{"compound": "Zn6Se5Te", "space_group": "P3m1", "method": "DFT (PBEsol)", "isotropic shear modulus μ (Hill approximation) [GPa]": 27.12, "VRH-averaged elastic modulus E [GPa]": 70.94, "C11 [GPa]": 99.76, "C12 [GPa]": 46.27, "C13 [GPa]": 35.59}